## Ca2ZnGa3 (P-6m2, No. 187)
r2SCAN results
magnetic moment: 0.00 μ_B/atom

## VB (Pnma, No. 62)
r2SCAN results
magnetic moment: 0.00 μ_B/atom

## LaAu4Sn12 (Im-3, No. 204)
r2SCAN results
magnetic moment: 0.00 μ_B/atom

## Sm3Rh3Al (Cmcm)
r2SCAN results
remark: 4f moments left out
magnetic moment: 0.00 μ_B/atom

## Cu4TiTe4 (P-43m, No. 215)
r2SCAN+rVV10 results
magnetic moment: 0.00 μ_B/atom

## Na3NdBr6 (R-3)
r2SCAN+rVV10 results
remark: 4f moments left out
magnetic moment: 0.00 μ_B/atom

## AgZn2GaTe4 (I-42m, No. 121)
HSE06+D3 results
magnetic moment: 0.00 μ_B/atom

## HfV3O9 (Cc)
r2SCAN+U results
magnetic moment: 0.00 μ_B/atom

## tetragonal Y2Ge2O7
r2SCAN results
magnetic moment: 0.00 μ_B/atom

## Ga2BiAs (P-4m2)
r2SCAN+rVV10 results
magnetic moment: 0.00 μ_B/atom

## Na6Ca3U2O12 (C2, No. 5)
r2SCAN results
magnetic moment: 0.00 μ_B/atom

## LaBi2O4Cl (P4/mmm, No. 123)
r2SCAN+rVV10 results
magnetic moment: 0.00 μ_B/atom

## Pb15TiO17 (Pmm2, No. 25)
r2SCAN+rVV10 results
magnetic moment: 0.00 μ_B/atom

## In4PS8 (F-43m, No. 216)
r2SCAN results
magnetic moment: 0.00 μ_B/atom

## Sr3TaAs3O (Pnma, No. 62)
HSE06 results
magnetic moment: 0.00 μ_B/atom

## ScZr2Ga2 (P4/mbm, No. 127)
r2SCAN results
magnetic moment: 0.21 μ_B/atom

## CdSnTeO6 (P312, No. 149)
HSE06 results
magnetic moment: 0.00 μ_B/atom

## Zn3In2Se6 (R3, No. 146)
r2SCAN results
magnetic moment: 0.00 μ_B/atom

## SrFeSbO5 (C2/c, No. 15)
r2SCAN+U results
magnetic moment: 0.00 μ_B/atom

## Sr2PdCd3 (Cm, No. 8)
r2SCAN results
magnetic moment: 0.00 μ_B/atom

## BaAu2S2 (I41/amd)
r2SCAN+rVV10 results
magnetic moment: 0.00 μ_B/atom

## TbAgSn (P6_3mc, No. 186)
r2SCAN results
remark: 4f moments left out
magnetic moment: 0.00 μ_B/atom

## Nd2O2Te (I4/mmm, No. 139)
HSE06 results
remark: 4f moments left out
magnetic moment: 0.00 μ_B/atom

## Tc2N (P6_3/mmc, No. 194)
rev-vdW-DF2 results
magnetic moment: 0.00 μ_B/atom

## Li5MoBr8 (Cmmm, No. 65)
r2SCAN+U results
remark: the magnetic order is undecided
magnetic moment: 0.00 μ_B/atom

## Zr2RuGa3 (Cm, No. 8)
r2SCAN results
magnetic moment: 0.00 μ_B/atom

## ThCo2Ga3 (P6/mmm, No. 191)
r2SCAN results
magnetic moment: 0.28 μ_B/atom

## NaLiGeF6 (P312, No. 149)
r2SCAN+rVV10 results
magnetic moment: 0.00 μ_B/atom

## EuEr2S4 (Pnma, No. 62)
r2SCAN results
remark: 4f moments left out; the magnetic order is undecided
magnetic moment: 0.00 μ_B/atom

## Sn2MoO6 (Cmmm, No. 65)
HSE06 results
magnetic moment: 0.00 μ_B/atom

## ScInSn (Cmcm, No. 63)
r2SCAN+rVV10 results
magnetic moment: 0.00 μ_B/atom

## Gd3Pd4 (R-3, No. 148)
r2SCAN results
remark: the magnetic order is undecided
magnetic moment: 1.03 μ_B/atom